Calculated properties

LaYPt2 [Amm2, No. 38] by r2SCAN → lattice constant a 4.524 Å, b-axis length 3.877 Å, lattice constant c 10.80 Å, crystal density 10.83 g/cm³, average nearest-neighbor distance ⟨d_NN⟩ 2.957 Å, minimum interatomic distance 2.933 Å
SrLaRh5As2 [P4/mmm, No. 123] by PBEsol → lattice constant a 4.184 Å, lattice constant c 9.198 Å
B1 NbC, Pt(Nb) defect, 1/27 substitution by PBEsol → lattice constant a 4.450 Å, ⟨d⟩ from the doped site to its 6 NNs 2.204 Å, change in cell volume per atom 0.019 %
ZnBi2MnO6 [R3] by HSE06 → lattice constant a 5.531 Å, lattice constant c 13.74 Å
CaMgSc4O8 [R3m, No. 160], Bi(Ca) defect, 1/4 substitution by r2SCAN → lattice constant a 6.276 Å, lattice constant c 15.64 Å, ⟨d⟩ from the doped site to its 6 NNs 2.317 Å, change in cell volume per atom 1.054 %
BSe [R-3m] by r²SCAN+D3(BJ) → lattice constant a 3.251 Å, lattice constant c 21.20 Å, crystal density 4.610 g/cm³, average nearest-neighbor distance ⟨d_NN⟩ 1.885 Å, average layer spacing d_avg 7.067 Å
Nb2W2S7Se [P3m1, No. 156], Sb(S) defect (site 7 of 7), doped with 4.76% antimony by r²SCAN+D3(BJ) → lattice constant a 3.249 Å, lattice constant c 25.26 Å, ⟨d⟩ from the doped site to its 3 NNs 2.923 Å, change in cell volume per atom 1.532 %
BeZnS2 [Pna21] by r2SCAN → lattice constant a 6.238 Å, b-axis length 7.251 Å, lattice constant c 5.950 Å